First-principles data

| formula | symmetry | system | method | remark | result |
|---|---|---|---|---|---|
| MgB4O7 | Cmcm | (210) surface, ending in BO (out of B3O6) over BO, B2O5 (out of B3O6) and Mg | r2SCAN | - | energy of occupied surface states above the valence band maximum 0.30 eV; energy of the lowest unoccupied surface state below the CBM 1.83 eV; mean in-plane tensile surface stress 0.0 N/m |
| LaV₂O₆(IO₃) | Pbcm, no. 57 | La antisite on the vanadium site (La_V), 4c position, (x, y, z) = (0.47, 0.25, 0) | r2SCAN with HSE06 band edges | - | unpaired-electron count n_unp at a net charge of +2 0.00; unpaired-electron count n_unp at a net charge of +1 1; unpaired-electron count n_unp at a net charge of 0 0.00; unpaired-electron count n_unp at a net charge of -2 0.00 |
| YNiCu₄(0001) surface | P6̄m2, no. 187 | outermost layer YNiCu, subsurface 3 Cu | r2SCAN | - | work function 4.05 eV |
| monoclinic Ga₂O₃ | - | pair made of the Ga vacancy and interstitial H (V_Ga–Hᵢ) | PBE0 | the host may rearrange around v_Ga–H_i(+1); v_Ga–H_i can rearrange into a lower defect; v_Ga can rearrange into a lower defect | binding energy (V_Ga× + Hᵢ• → (V_Ga–Hᵢ)•, energy released on pairing) 1.91 eV |
| Ba₂CrNbS₆ | C2/m, no. 12 | S vacancy (V_S) diffusion, ion charge: -2, path: the easiest | r2SCAN on a learned potential's paths | - | migration barrier E_m 0.70 eV |
| Ca₂FeRhO₆ | P1̄, no. 2 | - | r2SCAN | - | net magnetization 0.21 T; P(E_F) -99 % |
| Ba₆SrZr(BO₃)₆ | R3̄, no. 148 | Sr vacancy (V_Sr) | r2SCAN with HSE06 band edges | - | luminescence band width at 300 K for capture of an electron by the defect with charge -1 0.77 eV |
| palmierite-type Ba₃(PO₄)₂ | - | O self-interstitial (Oᵢ) | r2SCAN with HSE06 band edges | - | (-/2-) thermodynamic transition level above the valence band edge 3.87 eV; (-/2-) thermodynamic transition level below the conduction band edge 3.13 eV |
| BaYCuSe₃ | Cmcm, no. 63 | Cu antisite on the Y site (Cu_Y), under the most favorable growth conditions for the defect | r2SCAN+rVV10 with HSE06 band edges | - | formation energy with the Fermi level at midgap 0.89 eV |
| InGeSe | R-3m | - | r2SCAN+rVV10 | - | monolayer strain on release from the crystal 0.0 %; bulk layer spacing d 11.72 angstrom; closest interlayer contact distance 3.90 angstrom |
| D019 WIr3 | P63/mmc | (0001) surface, ending in WIr3 over WIr3 | r2SCAN | - | change in distance of the outermost W atoms from the slab midplane on relaxation -0.11 angstrom; change in distance of the outermost Ir atoms from the slab midplane on relaxation -0.04 angstrom |
| wurtzite-derived Mg₂PN₃ | - | C-for-N substitution (C_N), site 4a: 0 0.39 0.12 | r2SCAN with HSE06 band edges | - | zero-phonon line (ZPL) for electron capture at q = 0 3.36 eV; reorganization energy for electron capture by the q = 0 defect 0.67 eV; ⟨ħω⟩ (e⁻ capture, initial q = 0) 92 meV; HR factor S, lower limit (e⁻ capture, charge state 0) 7.2; classical barrier for nonradiative electron capture in the 0 charge state 2.72 eV; peak photon energy emitted if electron capture by the 0 charge state is radiative 2.69 eV |
| HgCd₂Te₂Se(100) surface | Cmc2₁, no. 36 | outermost layer Te, subsurface Cd, from the bulk band edges | HSE06 | - | valence band maximum below the vacuum level 5.59 eV |
| GdFe₀.₇₅V₀.₂₅O₃ | Pnma, no. 62 | random solid solution | r2SCAN+U | - | mean atomic volume 11.5 Å³ per atom |
| moncheite (PtTe₂) | - | Pt–Te exchange defect, charge: 0 | r2SCAN+rVV10 | - | site-exchange energy for two neighboring atoms 2.44 eV |
| pre-perovskite PbTiO₃ | I4/m, no. 87 | Pb self-interstitial (Pbᵢ), under the most favorable growth conditions for the defect | r2SCAN with HSE06 band edges | further charges may be stable | formation energy with the Fermi level at midgap 0.74 eV |